Simulation summary

Formula & Symmetry & Case & Theory & Remark & Formation energy E$_f$ [eV] \\
\hline
tungsten boride W$_3$B & Cmcm & neutral B monovacancy, 24-atom cell, B-rich & BEEF-vdW & doubtful: it includes the strain energy of another functional's geometry & 2.5 \\